[r2SCAN] Y6Cu16Al7 in Fm-3m, No. 225: bulk modulus = 103 GPa
[r2SCAN] Tl12Ti5O16 in I-43m: formation energy = -1.86 eV/atom
[r2SCAN] MnFe2B in Pnma, No. 62, (121) slab: work function = 4.40 eV
[r2SCAN] ordered Rb0.5Li0.5MgAlV2Si8O24 in P-1, No. 2: volume = 13.0 Å³/atom
[r2SCAN+rVV10] Cs8PdI6 in I4/mmm, No. 139: volume = 48.2 Å³/atom
[r2SCANh] Sr2GeAs2 in Pmc21, No. 26: magnetic moment = 0.00 μB/atom
[r2SCAN] Ti5N6 in C2/m: density = 4.86 g/cm³, cohesive energy = 6.53 eV/atom, states at Fermi level = 0.294 per eV per atom
[r2SCAN] ZrCoNiGaAl4 in I4mm, No. 107: density = 5.56 g/cm³, energy above competing phases = 8 meV/atom, cohesive energy = 4.62 eV/atom, states at Fermi level = 0.31 per eV per atom
[r2SCAN] Sc2W5B7 in Cmcm, No. 63, (131) slab: surface energy = 2.95 J/m2
[HSE06] Al7GeV7BO28 in P1, No. 1: computed least direct gap = 2.81 eV, density = 3.64 g/cm³, energy above competing phases = 81 meV/atom
[HSE06] SrLa6Mn4Fe3GaO24 in R3, No. 146: largest atomic moment = 3.90 μB, magnetisation = 0.00 T
[r2SCAN] CaCu3Pt2Ru2O12 in Pmmn, No. 59: density = 8.10 g/cm³, energy above competing phases = 40 meV/atom, cohesive energy = 4.69 eV/atom, states at Fermi level = 0.17 per eV per atom